Computed values

r2SCAN+rVV10//rev-vdW-DF2 predicts that CH3CHOH on Ru(0001) with preadsorbed ethylbenzene (1.3 molecules/nm²) (1.59 nm² cell, PhEt: ethylbenzene) (remark: the same calculation in rev-vdW-DF2 missed its lab check on clean surfaces) has a formation energy (against CH4(g), H2O(g) and H2(g)) of 1.48 eV.
HSE06 gives the point defect v_O in baddeleyite-type HfO2 (O sublattice position coordinated by 4 Hf atoms, mean separation 2.20 Å, total spin magnetization 1 μB (charge state -1), 2 μB (charge state -2)) (remark: the spin is unsure; the host also self-traps holes; such energies were too low in their lab check) a vertical emission energy if radiative (hole capture at charge -2) of 4.95 eV.
r2SCAN+rVV10 predicts that the reaction MoO2Cl2 → MoO2Cl* + Cl* at a full inhibitor layer of methanethiol (bound by MeSH → CH3S* + ½ H2; 7.8 per nm²) on Mo(110) (clean surface) (1.54 nm² surface unit cell) (remark: not checked against measurements; an inhibitor lifts off the surface, over an unknown barrier; an unconfirmed saddle; includes a rearrangement of the surface; the adsorbed precursor is ionized, so this holds only at about one per cell; the inhibitors move aside, over an unknown barrier) has an activation barrier (from the adsorbed state) of 0.96 eV.
LAK on r2SCAN geometries predicts that an O atom (bonded to 1 In and 2 Zn; 2.84 Å from the defect) at an O vacancy holding two H (charge +2; as one H on metal and a hydroxyl; the missing O was bonded to 1 Ga and 2 Zn; nearest metals Ga at 1.8 Å, Zn at 2.5 Å, Zn at 2.8 Å, In at 3.1 Å and Ga at 3.7 Å) in low-density amorphous structure of InGaZnO4 at 4.75 grams per cubic centimetre (remark: such values missed their lab check; a learned potential made the glass) has a quadrupole coupling C_Q of ¹⁷O of 4.65 MHz.
r2SCAN+rVV10 gives the reaction O-SiMe3* + ZnEt2 → O-ZnEt* + SiMe3Et (inhibitor's displacement; following O-H* + SiMe3(NMe2) → O-SiMe3* + HNMe2; the grafted Si is bonded to one O of the surface) on SiO2(101) surface (α-cristobalite) bearing 4.9 OH/nm² as single silanols (surface cell area 1.63 nm²) a Zn-O distance at the transition state (a bond that the reaction forms) of 2.12 Å, a Si-C distance at the transition state (a bond that the reaction forms) of 2.33 Å, a Si-O distance at the transition state (a bond that the reaction breaks) of 1.97 Å, a Zn-C distance at the transition state (a bond that the reaction breaks) of 2.10 Å and a lower bound on the transition state's imaginary frequency of 139 cm-1.
HSE06 on r2SCAN geometries predicts that an extra Na atom in borosilicate glass with four B to 15 Si (Fermi level at mid-gap) (remark: not checked against measurements; the glass is a bond-switching model) has a most stable charge state of 1 e.
HSE06 gives an O atom (bonded to 3 Al at 1.80 to 2.04 Å and 1 In at 2.15 Å; 4.6 Å from the defect's centre; 1.4 Å into the amorphous Al2O3 from the interface) at an O vacancy (charge +2; 4.5 Å into the amorphous Al2O3 from the interface) in a stack of Al2O3 on the cation-terminated In0.5Ga0.5As(001) surface (remark: one small model of the interface; the alloy is an ordered stand-in) an intrinsic-atomic-orbital (IAO) charge of O (ground state) of -0.85 e.
transition-state theory on r2SCAN+rVV10 predicts that (cyclopentadienyl)tris(dimethylamido)hafnium adsorbed on amorphous Ta2O5 with 4.7 OH per nm² (1.27 nm² cell, gas at 10 Pa) (remark: not checked against measurements; one patch of a glass that a learned potential made; the slab has a lower form) has a log10 of the equilibrium fractional coverage by the intact molecule, ignoring reactions (250 °C) of -0.2.
scalar-relativistic MP2 gives an isolated pair of neutral S atoms (lowest electronic state found, head-on collision, by centre-of-mass energy) (remark: not checked against measurements) a distance of closest approach (at 1 eV) of 1.481 Å, a distance of closest approach (at 3 eV) of 1.435 Å, a distance of closest approach (at 10 eV) of 1.326 Å, a distance of closest approach (at 30 eV) of 1.163 Å, a distance of closest approach (at 100 eV) of 0.918 Å and a distance of closest approach (at 300 eV) of 0.651 Å.
PBEsol ΔSCF on r2SCAN+rVV10 geometries predicts that a surface O atom (bonded to H and Si, and to Mo of the adsorbate; donating an H bond to O; level with the adsorbate-free surface's top heavy atom) beside intact adsorbed MoO2Cl2 on OH/H-terminated Si(100)-(2×1) (one of each per dimer, all OH on the same side of the dimer row) (θ = 0.85 nm⁻²) (remark: its lab check passed, but had no case like this; at best metastable, as a reacted form is lower) has a core-level O 1s binding energy (from the vacuum level of the adsorbate-free surface, calibrated to one measured line) of 537.21 eV.
PBEsol ΔSCF on r2SCAN geometries predicts that the point defect Ga_Si in β-Si3N4 (charge -1, atom: Si with 4 N at 1.68 to 1.75 Å, 2.9 Å from the defect) (remark: such values missed their lab check; the frozen core may make Si's shifts 10 to 20% too large) has a core-level Si 2p binding-energy shift (relative to the perfect crystal) of -0.74 eV.
transition-state theory on ωB97M-V//PBE0-D3(BJ) gives the gas-phase reaction Zr(NMe2)3(NiPr2) → ZrH(NMe2)3 + iPrN=CMe2 (remark: not checked against measurements; the saddle lies below the separated products) a log10 of the high-pressure rate constant in s⁻¹ (200 °C) of -4.1, a log10 of the high-pressure rate constant in s⁻¹ (300 °C) of -1.1 and a log10 of the high-pressure rate constant in s⁻¹ (400 °C) of 1.0.
PBEsol ΔSCF on r2SCAN+rVV10 geometries predicts that a Si atom (bonded to 2 H and 2 Cl, and to 2 Cu of the surface) of intact adsorbed SiH2Cl2 on bare Cu(111) slab (θ = 1.14 nm⁻²) (remark: not checked against measurements) has a core-level Si 2p3/2 binding-energy shift (relative to Si bonded to 2 H and 2 Cl in gaseous SiH2Cl2, after adding the adsorbate-free surface's work function) of -2.47 eV.
LAK on r2SCAN geometries gives an O atom (bonded to 4 In; 3.50 Å from the defect) at an O vacancy (charge +2; the missing O was bonded to 4 In; nearest metals In at 2.1 Å, In at 2.4 Å, In at 2.5 Å, In at 2.6 Å and Zn at 3.7 Å) in amorphous mixed oxide of indium, gallium and zinc in the atomic proportions 5:1:3 (remark: such values missed their lab check; a learned potential made the glass) a quadrupole coupling C_Q of ¹⁷O of -0.63 MHz.
r2SCAN ΔSCF gives Ge on Zn's site in wurtzite ZnO (space group P63mc) (charge +2, atom: O with 1 Ge at 1.79 Å and 3 Zn at 2.11 to 2.13 Å, 1.8 Å from the defect) (remark: such values missed their lab check) a core-level O 1s binding-energy shift (relative to the perfect crystal) of 2.05 eV, an initial-state part of the O 1s shift (relative to the perfect crystal) of 2.01 eV and a final-state (screening) part of the O 1s shift (relative to the perfect crystal) of 0.04 eV.
transition-state theory with Eckart tunneling on PBE0-D3(BJ)//ωB97X-D3(BJ) predicts that the gas-phase abstraction pathway from HfCl4 + CH3 to HfCl3 + CH3Cl (remark: not checked against measurements; strong spin-orbit coupling is left out) has a log10 of the rate constant in cm³ molecule⁻¹ s⁻¹ (100 °C, high-pressure limit) of -28.7, a log10 of the rate constant in cm³ molecule⁻¹ s⁻¹ (200 °C, high-pressure limit) of -24.5, a log10 of the rate constant in cm³ molecule⁻¹ s⁻¹ (300 °C, high-pressure limit) of -22.1 and a log10 of the rate constant in cm³ molecule⁻¹ s⁻¹ (400 °C, high-pressure limit) of -20.5.